DFT results

Q: What does DFT-PBEsol give for a B adatom on W(211)?
A: The shortest adatom–W bond length at the saddle point of the hop with the lowest activation energy is 2.14 Å, the height above the topmost atom of the clean surface at the saddle point of the lowest-barrier hop is 0.84 Å, the Bader charge at the saddle point of the lowest-barrier hop is -0.63 e and the magnitude of the Hirshfeld atomic spin population N↑ − N↓ of the adatom at the easiest hop's saddle point is 0.00 μB.